Simulation summary

compound & space group & case & functional & remark & result \\
\hline
monoclinic ZrO2 & P21/c & W on Zr's site, charge 0, spin 1, about C1 symmetry, nucleus: O with 3 Zr at 2.17 to 2.28 Å and 1 W at 2.20 Å, 2.2 Å from the atom with the most spin & DD-PBE0 on HSE06 geometries & - & isotropic hyperfine parameter a for ¹⁷O 0.77 MHz; axial component of the ¹⁷O hyperfine tensor, (A∥ − A$_{iso}$)/2 1.82 MHz; ¹⁷O quadrupolar coupling constant C$_{Q}$ -1.63 MHz; Voronoi atomic spin population ρ 0.038 electrons \\
HfO2 & Pca21 & La on Hf's site next to Zr on Hf's site, charge 0, spin 1/2, about C1 symmetry, nucleus: O with 1 O at 2.08 Å and 4 Hf at 2.19 to 2.32 Å, 2.08 Å from the atom with the most spin & PBEsol on HSE06 geometries & a lower, rearranged state exists; the electron may be partly the host's own & isotropic hyperfine parameter a for ¹⁷O -46.6 MHz; axial component of the ¹⁷O hyperfine tensor, (A∥ − A$_{iso}$)/2 -55.0 MHz; ¹⁷O quadrupolar coupling constant C$_{Q}$ -5.07 MHz; Voronoi atomic spin population ρ 0.346 electrons \\
α-Al2O3 & R-3c & C on O's site next to Ca on Al's site, charge -1, spin 1, about C1 symmetry, nucleus: O with 4 Al at 1.85 to 2.01 Å, 2.63 Å from the atom with the most spin & PBEsol on HSE06 geometries & - & isotropic hyperfine parameter a for ¹⁷O -11.3 MHz; axial component of the ¹⁷O hyperfine tensor, (A∥ − A$_{iso}$)/2 -4.56 MHz; ¹⁷O quadrupolar coupling constant C$_{Q}$ 2.38 MHz; Voronoi atomic spin population ρ 0.057 electrons \\
alpha-quartz SiO$_{2}$ & - & S substituting for O adjacent to S substituting for O, charge +1, spin 1/2, about C2 symmetry, nucleus: O with 2 Si at 1.60 to 1.63 Å, 3.06 Å from the atom with the most spin, mean of 2 alike & PBEsol on HSE06 geometries & - & isotropic hyperfine parameter a for ¹⁷O -2.42 MHz; axial component of the ¹⁷O hyperfine tensor, (A∥ − A$_{iso}$)/2 -1.29 MHz; ¹⁷O quadrupolar coupling constant C$_{Q}$ -4.90 MHz; Voronoi atomic spin population ρ 0.009 electrons \\
wurtzite ZnO & P63mc & vanadium (V, which isn't a vacancy) on Zn's site, charge +1, spin 1, about C3v symmetry, nucleus: O with 4 Zn at 1.97 to 2.01 Å, 3.15 Å from the atom with the most spin & DD-PBE0 on HSE06 geometries & - & isotropic hyperfine parameter a for ¹⁷O 0.01 MHz; axial component of the ¹⁷O hyperfine tensor, (A∥ − A$_{iso}$)/2 -0.31 MHz; ¹⁷O quadrupolar coupling constant C$_{Q}$ 0.14 MHz; Voronoi atomic spin population ρ 0.000 electrons \\
Hf1 O4 Zr1 & Pc, No. 7 & La substituting for Hf adjacent to Ta substituting for Hf, polar orthorhombic phase, Hf and Zr in alternate (001) planes, charge -1, spin 1/2, about C1 symmetry, nucleus: O with 1 Hf at 2.12 Å, 2 Zr at 2.15 to 2.23 Å and 1 Ta at 2.23 Å, 2.23 Å from the atom with the most spin & PBEsol on HSE06 geometries & - & isotropic hyperfine parameter a for ¹⁷O 0.90 MHz; axial component of the ¹⁷O hyperfine tensor, (A∥ − A$_{iso}$)/2 -3.00 MHz; ¹⁷O quadrupolar coupling constant C$_{Q}$ -0.68 MHz; Voronoi atomic spin population ρ 0.035 electrons \\
hexagonal La$_{2}$O$_{3}$ & P$\bar{3}$m1, No. 164 & Fe substituting for La, charge 0, spin 5/2, about C3v symmetry, nucleus: O with 5 La at 2.41 to 2.82 Å, 3.53 Å from the atom with the most spin, mean of 3 alike & r2SCAN on HSE06 geometries & in a test radical the isotropic part was over 25% off the all-electron value & isotropic hyperfine parameter a for ¹⁷O -0.09 MHz; axial component of the ¹⁷O hyperfine tensor, (A∥ − A$_{iso}$)/2 -0.29 MHz \\
cubic Y$_{2}$O$_{3}$ & Ia$\bar{3}$, No. 206 & Hf substituting for Y adjacent to interstitial H, charge +1, spin 1/2, on the Y site with 6 O at a mean 2.28 Å, about C1 symmetry, nucleus: O with 4 Y at 2.24 to 2.32 Å and 1 H at 2.55 Å, 2.55 Å from the atom with the most spin & hybrid DFT (HSE06) & this charge is never the stable one & isotropic hyperfine parameter a for ¹⁷O -11.6 MHz; axial component of the ¹⁷O hyperfine tensor, (A∥ − A$_{iso}$)/2 -7.63 MHz; ¹⁷O quadrupolar coupling constant C$_{Q}$ -1.04 MHz; quadrupolar asymmetry parameter η$_{Q}$ 0.12; Voronoi atomic spin population ρ 0.043 electrons; integrated s spin density inside the atomic PAW sphere 0.002 electrons \\